Simulation summary

Ca₄GeS₅ (space group No. 79) / DFT (r2SCAN) / modulus of rigidity (G): 36.9 GPa / modulus of elasticity in tension: 91.1 GPa / Poisson's ratio ν: 0.24 / D_calc: 2.86 g/cc / K: 57.4 GPa / AU: 0.62
alpha-quartz-type AsGaO₄ / DFT (r2SCAN) / modulus of rigidity (G): 22.9 GPa / modulus of elasticity in tension: 57.2 GPa / Poisson's ratio ν: 0.25 / D_calc: 4.20 g/cc / K: 36.4 GPa / AU: 0.53; vs measured: density 4.2 g/cm³ (hexagonal)
InSr₄Zn (space group No. 123) / DFT (r2SCAN) / modulus of rigidity (G): 13.2 GPa / modulus of elasticity in tension: 32.2 GPa / Poisson's ratio ν: 0.22 / D_calc: 3.75 g/cc / K: 19.3 GPa / AU: 0.29
Al₄CO₃Ti₈ (space group No. 164) / DFT (r2SCAN) / modulus of rigidity (G): 103 GPa / modulus of elasticity in tension: 255 GPa / Poisson's ratio ν: 0.23 / D_calc: 4.37 g/cc / K: 160 GPa / AU: 0.08